Simulation summary

- Nb5VRu6 (space group Immm): r2SCAN meta-GGA nearest neighbours (V–Ru) 2.57 Å, nearest neighbours (Nb–Ru) 2.64 Å, nearest neighbours (Nb–Nb) 2.78 Å
- monoclinic Cd2Cs2F7 (space group C2/m): r2SCAN meta-GGA nearest neighbours (Cd–F) 2.07 Å, nearest neighbours (Cs–F) 2.96 Å
- V(SeO3)2 (space group P21/c): r2SCAN+U nearest neighbours (Se–O) 1.70 Å, nearest neighbours (V–O) 1.91 Å
- orthorhombic SnZn5Rh6 (space group Cmmm): r2SCAN meta-GGA nearest neighbours (Rh–Zn) 2.57 Å, nearest neighbours (Rh–Sn) 2.64 Å